Simulation summary

W3ReS4Se4 (Pmm2, #25); r²SCAN; electronic DOS in a window of about ±0.4 eV centered on the Fermi energy 0.186 states/eV per atom; spin polarisation near the Fermi level 11.10 %; largest atomic spin magnetic moment 0.354 μB
HfPd9Sn2 (P4/mmm), neutral Pd vacancy (site 3 of 4), 24-atom cell; HSE; electronic DOS in a window of about ±0.4 eV centered on the Fermi energy 0.197 states/eV per atom
Nb2W3Mo2 (R-3m, #166), neutral W-on-Mo antisite defect (W_Mo), 28 atoms/cell; HSE; electronic DOS in a window of about ±0.4 eV centered on the Fermi energy 0.372 states/eV per atom
Co2AuSn4 (R-3m), Ni substituting for Co, 1 in 8; LAK; electronic DOS in a window of about ±0.4 eV centered on the Fermi energy 0.487 states/eV per atom
RuRh3Co5 (Fmm2, #42); GGA-PBEsol; electronic DOS in a window of about ±0.4 eV centered on the Fermi energy 1.496 states/eV per atom; spin polarisation near the Fermi level -10.67 %; largest atomic spin magnetic moment 1.472 μB; energy relative to the composition-weighted average of Rh4Co5 and Ru4Co5 in their I4/mmm forms 8.299 meV/atom
Au3In (Pm-3m, #221), neutral N interstitial (N_i), 32 atoms/cell; OFR2; electronic DOS in a window of about ±0.4 eV centered on the Fermi energy 0.339 states/eV per atom
HfNiAuAl (P-3m1, #164), Sc substitutional on Hf (Sc_Hf), 1-in-8 replacement; r2SCAN+SOC; electronic DOS in a window of about ±0.4 eV centered on the Fermi energy 0.392 states/eV per atom
Ta3WRu2 (P4/mmm); MS-B86bl; electronic DOS in a window of about ±0.4 eV centered on the Fermi energy 0.743 states/eV per atom